Simulation summary

r2SCAN gives orthorhombic intermetallic Nb2W3Sn (#65) a formation energy per atom of 0.18 eV per atom. r2SCAN predicts that hexagonal intermetallic PdZn2Al (#194) has a formation energy per atom of -0.41 eV per atom. HSE06 predicts that rhombohedral intermetallic Ag2Cu4Al (#160) (remark: doubtful: it includes the strain energy of another functional's geometry) has a formation energy per atom of 0.06 eV per atom. OFR2 gives orthorhombic intermetallic Ti3Mo5 (#55) (remark: doubtful: it includes the strain energy of another functional's geometry) a formation energy per atom of -0.03 eV per atom. PET-OMat-S (machine-learned potential) predicts that Ti2MnRu3 (P4/mmm) has a formation energy per atom of -0.46 eV per atom. MACE-MPA-0 (machine-learned potential) predicts that monoclinic Ge3PbC4 (#6) has a formation energy per atom of 0.75 eV per atom. MACE-MPA-0 (machine-learned potential) predicts that orthorhombic Nb3Co4Ge2Si2 (#71) has a formation energy per atom of -0.52 eV per atom. PET-OMat-S (machine-learned potential) predicts that trigonal intermetallic CoNi3Cu2 (#164) has a formation energy per atom of 0.04 eV per atom.